{"formula": "Zr15VO32", "sg": "P1", "xc": "r²SCAN+U", "bulk modulus K [GPa]": 202}
{"formula": "Sr₂Pd₃Sb₃", "sg": "Immm, No. 71", "xc": "r²SCAN+rVV10", "ΔHf [eV atom⁻¹]": -0.9}
{"formula": "Ti2NiB2", "sg": "P4/mbm", "xc": "DFT-r2SCAN", "plasma energy ħω_p [eV]": 2.66, "√⟨v_F²⟩ [×10⁵ m/s]": 2.25, "λ × ρ0 [×10⁻¹⁶ Ω m²]": 17.1, "ωp,min [eV]": 2.34, "largest intraband plasma frequency [eV]": 3.21, "resistivity scaling figure of merit ρλ for the best axis [×10⁻¹⁶ Ω m²]": 12.9}
{"formula": "AuAsSe", "sg": "P1, No. 1", "xc": "DFT-r2SCAN", "Se 4p orbital occupancy per atom": 4.3, "selenium 4p band centre (filled states only, Fermi level at zero) [eV]": -4.21}